DFT results

* CaZrPd4P4 (#12), biaxially strained by +1% in the (100) plane, cell otherwise fixed: r²SCAN electronic density of states near the Fermi level (within about 0.2 eV) 0.313 states/eV per atom, elastic strain energy 2.724 meV per atom, ⟨σ_∥⟩ (tension positive) 2.716 GPa
* tungstia (WO3) (#63), +3% shear, axes [001] and [100]: MACE-MPA-0 (machine-learned potential) softest optical mode frequency at q = 0 (negative if unstable) -52.47 cm⁻¹